Computed values

## rhombohedral V$_{2}$O$_{3}$, -1.2% biaxial strain parallel to (10-10)
PBEsol results
density of states within about 0.2 eV of the Fermi level: 0.329 states/eV per atom
spin polarisation near the Fermi level: 32.85 %
largest spin moment on one atom: 0.854 μB
measured: unstrained V2O3 (R-3c): ordered moment = 1.2 μB (for V)

## pyrite-type IrO$_{2}$
r2SCAN results
remark: without LO-TO splitting
highest zone-center phonon frequency: 694 cm⁻¹
measured: IrO2 (rutile, P42/mnm): highest zone-centre phonon = 752 cm⁻¹ (A1g, highest of Raman-active modes only, Raman scattering)